Computed values

Within rev-vdW-DF2, RuCpEt(CO)2 adsorbed on Mo(110), with half a layer of O in threefold hollows (2×1) (associative (non-dissociative) adsorption at 0.89 nm⁻²) is found to have a shortest bond from adsorbate C to surface Mo of 2.27 Å. Within rev-vdW-DF2, CH2CH adsorbed on Mo/N-terminated β-Mo2N(001) is found to have a shortest C–Mo bond length between adsorbate and surface of 2.11 Å, a shortest H–Mo bond length between adsorbate and surface of 2.15 Å, a maximum C-H bond length within the adsorbate of 1.14 Å and a d(C–C) in the adsorbate of 1.46 Å.